ωB97X-D3(BJ) gives gas-phase protolytic ligand exchange between RhF$_6$ and (CH$_3$)$_3$CNH$_2$ forming Rh((CH$_3$)$_3$CNH)F$_5$ and HF (remark: a species has a lower, rearranged form; a species is a high-lying quartet, not what would really form) a Rh-N distance (new bond in the first product) of 2.03 Å, a Rh-N Mayer bond order (new bond in the first product) of 0.60 and a Hirshfeld charge on the Rh in the first product of 0.86 e.
ωB97X-D3(BJ) gives the gas-phase protolysis Rh(NH2)3F3 + NH3 → Rh(NH2)4F2 + HF (remark: spin-contaminated) a Rh-N distance (new bond in the first product) of 2.03 Å, a Rh-N Mayer bond order (new bond in the first product) of 0.62 and a Hirshfeld charge on the Rh in the first product of 0.66 e.